{"compound": "a free-standing (011) film of 8 cation layers cut from polar orthorhombic (Pca21) HfO2", "system": "polar axis c, with 1 × (F⁻ added on the positive face and O replaced by F on the negative face) per 37 Å² cell", "method": "r2SCAN+rVV10", "remark": "not checked against measurements; rough, as the bare film leaves this phase", "energy change from the bare film (per pair of charges put on the faces, taking up HF and giving off H2O, negative if favorable) [eV]": -2.463}
{"compound": "a free-standing (011) film of 8 cation layers cut from polar orthorhombic (Pca21) Hf0.5Zr0.5O2", "system": "polar axis c, Hf and Zr in alternate planes, with 1 × (OH⁻ added on the positive face and H⁺ added on the negative face) per 37 Å² cell", "method": "HSE06 on r2SCAN+rVV10 geometries", "remark": "not checked against measurements; rough, as the bare film leaves this phase", "energy change from the bare film (per pair of charges put on the faces, taking up H2O, negative if favorable) [eV]": -0.748}
{"compound": "polar o-phase (Pca21) ZrO2 (001) film with 6 layers of metal ions and vacuum on both sides", "system": "polar direction c, 27 Å² surface cell with 1 F⁻ attached to the positive face and 1 O exchanged for F on the negative face", "method": "LDA on r2SCAN+rVV10 geometries", "remark": "not checked against measurements; rough, as the bare film leaves this phase", "energy change from the bare film (per pair of charges put on the faces, taking up HF and giving off H2O, negative if favorable) [eV]": -2.751}